crystal & space group & case & method & remark & result \\
\hline
NiHfP (11$\bar{2}$0) surface & P6$_3$/mmc & film 5.5 angstroms in thickness & DFT (r2SCAN) & - & mean distance to the nearest neighbour 2.344 Å; distance between the film's outermost nuclei 4.074 Å; shortest distance between two atoms 2.145 Å \\
Nb$_2$Ta$_2$SrO$_6$ & P4/mmm & - & r2SCAN+rVV10 & - & density of states within about 0.4 eV of the Fermi level 0.211 states/eV per atom \\
LuSi$_2$TaO$_8$ & I$\bar{4}$m2 & neutral oxygen monovacancy ($\mathrm{V_{O}}$) (site 1 of 2), periodic cell with 36 atoms & SOGGA & - & theoretical widest gap near the Fermi level 1.839 eV; theoretical gap between filled and empty levels 1.839 eV \\
scheelite hafnium germanate & - & rhenium on the hafnium site ($\mathrm{Re_{Hf}}$), 1-in-10 replacement & vdW-DF & doubtful: it includes the strain energy of another functional's geometry & substitution energy 9.29 eV \\